With PBEsol, we obtain for Al4InNPAs3 (Cm) (on the lattice of Al4GaNPAs3) (remark: without LO-TO splitting) a maximum zone-center phonon frequency (no LO-TO splitting) of 726 cm⁻¹.
With MACE-MPA-0 (machine-learned potential), we obtain for TaNi6Tl (P4/mmm, No. 123) (remark: without LO-TO splitting) a maximum zone-center phonon frequency (no LO-TO splitting) of 234 cm⁻¹.
With HSE06, we obtain for In2Al2NSb3 (P3m1, No. 156) (remark: without LO-TO splitting) a maximum zone-center phonon frequency (no LO-TO splitting) of 523 cm⁻¹.
Calculations on B5PAsSb3 (R3m, No. 160) (-0.75% biaxial strain in the (10-10) plane) with CHGNet 0.3.0 (machine-learned potential) (remark: without LO-TO splitting) yield a maximum zone-center phonon frequency (no LO-TO splitting) of 774 cm⁻¹.
Calculations on Ta2Ir (I4/mmm, No. 139) with PBEsol (remark: without LO-TO splitting) yield a maximum zone-center phonon frequency (no LO-TO splitting) of 187 cm⁻¹.
Calculations on Li3H3N2 (Pm, No. 6) with r2SCAN+D4 (remark: without LO-TO splitting) yield a maximum zone-center phonon frequency (no LO-TO splitting) of 3456 cm⁻¹.
Calculations on ordered In0.5Ga0.5Te (P3m1, No. 156) (+1.2% biaxial strain in the (0001) plane) with rVV10 (remark: without LO-TO splitting) yield a maximum zone-center phonon frequency (no LO-TO splitting) of 224 cm⁻¹.
With PBEsol, we obtain for β-calcium nitride (remark: without LO-TO splitting) a maximum zone-center phonon frequency (no LO-TO splitting) of 433 cm⁻¹.